Calculated properties

DFT (r2SCAN) gives a neutral Ga vacancy (V(Ga)) (site 1 of 2) in MnRh4NiGa2 (space group P4/mmm) (32-atom supercell, elemental reference states) a formation energy of 3.84 eV.

DFT (PBEsol) gives CsRb3Cd2Sn2Te8 (space group P222) a harmonic mean of the directional hole effective masses of 0.562 m_0 and a ΔH_mix relative to Rb2CdSnTe4 (I-42m) and Cs2CdSnTe4 (I-42m) of 1.774 meV atom⁻¹.